[PBEsol on HSE06 geometries] alpha-aluminum oxide (No. 167), germanium–lanthanum complex (Ge(Al)–La(Al)), charge 0, spin 1/2, about C1 symmetry, nucleus: O with 2 Al at 1.81 to 1.94 Å, 1 Ge at 1.98 Å and 1 La at 2.15 Å, 1.98 Å from the atom with the most spin (remark: this charge is never the stable one): ¹⁷O A_iso = -35.1 MHz, electron–nuclear dipolar coupling constant T for ¹⁷O (A∥ = A_iso + 2T) = -10.3 MHz, eQV_zz/h at the ¹⁷O nucleus = 4.30 MHz, local spin population from Voronoi analysis = 0.065 electrons
[PBEsol on HSE06 geometries] HZO (No. 7), tantalum–vacancy complex (Ta(Hf)–V(O)), polar orthorhombic phase, Hf and Zr in alternate (001) planes, charge -2, spin 1/2, on the O site with 1 Hf and 2 Zr at a mean 2.11 Å, about C1 symmetry, nucleus: O with 1 Hf at 2.05 Å, 1 Ta at 2.12 Å and 1 Zr at 2.15 Å, 2.12 Å from the atom with the most spin: ¹⁷O A_iso = -3.82 MHz, electron–nuclear dipolar coupling constant T for ¹⁷O (A∥ = A_iso + 2T) = -4.19 MHz, local spin population from Voronoi analysis = 0.042 electrons
[DD-PBE0 on HSE06 geometries] monoclinic zirconium dioxide, gold incorporated on the zirconium sublattice, charge +2, spin 1/2, about C1 symmetry, nucleus: O with 4 Zr at 2.16 to 2.28 Å, 2.54 Å from the atom with the most spin: ¹⁷O A_iso = -6.38 MHz, electron–nuclear dipolar coupling constant T for ¹⁷O (A∥ = A_iso + 2T) = -5.41 MHz, eQV_zz/h at the ¹⁷O nucleus = -0.61 MHz, local spin population from Voronoi analysis = 0.029 electrons
[HSE06] rutile GeO2 (P42/mnm), Mo on Ge's site, charge +1, spin 1/2, about D2h symmetry, nucleus: O with 2 Ge at 1.91 to 1.92 Å and 1 Mo at 1.92 Å, 1.92 Å from the atom with the most spin, mean of 2 alike: ¹⁷O A_iso = 2.71 MHz, electron–nuclear dipolar coupling constant T for ¹⁷O (A∥ = A_iso + 2T) = 1.30 MHz, eQV_zz/h at the ¹⁷O nucleus = 4.74 MHz, asymmetry parameter of the electric-field-gradient (EFG) tensor = 0.30, local spin population from Voronoi analysis = -0.006 electrons, s-orbital spin population in the atom's PAW sphere = -0.001 electrons
[PBEsol on HSE06 geometries] monoclinic HfO2 (P21/c), Nb on Hf's site next to Sc on Hf's site, charge +1, spin 1/2, about C1 symmetry, nucleus: O with 3 Hf at 2.03 to 2.16 Å, 2.83 Å from the atom with the most spin: ¹⁷O A_iso = -3.62 MHz, electron–nuclear dipolar coupling constant T for ¹⁷O (A∥ = A_iso + 2T) = -9.68 MHz, eQV_zz/h at the ¹⁷O nucleus = -1.02 MHz, local spin population from Voronoi analysis = 0.061 electrons
[DD-PBE0 on HSE06 geometries] β-gallium(III) oxide (No. 12), magnesium–zinc complex (Mg(Ga)–Zn(Ga)), charge 0, spin 1, on the Ga site with 4 O at a mean 1.84 Å and the Ga site with 6 O at a mean 2.00 Å, about C1 symmetry, nucleus: O with 3 Ga at 1.86 to 2.00 Å, 2.49 Å from the atom with the most spin (remark: the ground state is unsure): ¹⁷O A_iso = -17.3 MHz, electron–nuclear dipolar coupling constant T for ¹⁷O (A∥ = A_iso + 2T) = -11.6 MHz, eQV_zz/h at the ¹⁷O nucleus = 3.39 MHz, local spin population from Voronoi analysis = 0.131 electrons
[HSE06] rutile (titanium dioxide), magnesium–hydrogen complex (Mg(Ti)–Hᵢ), charge 0, spin 1/2, about C1 symmetry, nucleus: O with 3 Ti at 1.93 to 1.98 Å, 2.69 Å from the atom with the most spin (remark: this charge is never the stable one): ¹⁷O A_iso = -3.95 MHz, electron–nuclear dipolar coupling constant T for ¹⁷O (A∥ = A_iso + 2T) = -3.87 MHz, eQV_zz/h at the ¹⁷O nucleus = 1.72 MHz, asymmetry parameter of the electric-field-gradient (EFG) tensor = 0.62, local spin population from Voronoi analysis = 0.020 electrons, s-orbital spin population in the atom's PAW sphere = 0.001 electrons
[HSE06] hexagonal La2O3 (P-3m1), Al on La's site next to N on O's site, charge 0, spin 1/2, on the O site with 6 La at a mean 2.73 Å, about Cs symmetry, nucleus: O with 4 La at 2.34 to 2.41 Å, 3.0 Å from the atom with the most spin, mean of 2 alike (remark: this charge is never the stable one): ¹⁷O A_iso = -0.24 MHz, electron–nuclear dipolar coupling constant T for ¹⁷O (A∥ = A_iso + 2T) = -0.95 MHz, eQV_zz/h at the ¹⁷O nucleus = 0.30 MHz, asymmetry parameter of the electric-field-gradient (EFG) tensor = 0.56, local spin population from Voronoi analysis = 0.004 electrons, p-orbital spin population in the atom's PAW sphere = 0.003 electrons
[DD-PBE0 on HSE06 geometries] wurtzite zinc oxide, chromium incorporated on the zinc sublattice, charge +1, spin 3/2, about Cs symmetry, nucleus: O with 1 Cr at 1.89 Å and 3 Zn at 2.04 Å, 1.89 Å from the atom with the most spin: ¹⁷O A_iso = 2.12 MHz, electron–nuclear dipolar coupling constant T for ¹⁷O (A∥ = A_iso + 2T) = 2.97 MHz, eQV_zz/h at the ¹⁷O nucleus = -1.54 MHz, local spin population from Voronoi analysis = 0.032 electrons
[PBEsol on HSE06 geometries] magnesium oxide (No. 225), sodium–vacancy complex (Na(Mg)–V(Mg)), charge +1, spin 2, about C2v symmetry, nucleus: O with 6 Mg at 2.07 to 2.14 Å, 2.81 Å from the atom with the most spin, mean of 2 alike: ¹⁷O A_iso = -0.86 MHz, electron–nuclear dipolar coupling constant T for ¹⁷O (A∥ = A_iso + 2T) = -2.93 MHz, eQV_zz/h at the ¹⁷O nucleus = -1.08 MHz, local spin population from Voronoi analysis = 0.076 electrons
[r2SCAN on HSE06 geometries] α-quartz silica (No. 154), boron–potassium complex (B(Si)–Kᵢ), charge +1, spin 1/2, about C1 symmetry, nucleus: O with 2 Si at 1.59 to 1.62 Å, 2.6 Å from the atom with the most spin (remark: in a test radical the isotropic part was over 25% off the all-electron value): ¹⁷O A_iso = -3.51 MHz, electron–nuclear dipolar coupling constant T for ¹⁷O (A∥ = A_iso + 2T) = -5.22 MHz
[PBEsol on HSE06 geometries] bixbyite In2O3 (Ia-3), Tc on In's site, charge +2, spin 1, on the In site with 6 O at a mean 2.19 Å, about C2 symmetry, nucleus: O with 1 Tc at 1.90 Å and 3 In at 2.33 to 2.37 Å, 1.9 Å from the atom with the most spin, mean of 2 alike: ¹⁷O A_iso = -2.10 MHz, electron–nuclear dipolar coupling constant T for ¹⁷O (A∥ = A_iso + 2T) = -5.23 MHz, eQV_zz/h at the ¹⁷O nucleus = -4.24 MHz, local spin population from Voronoi analysis = 0.079 electrons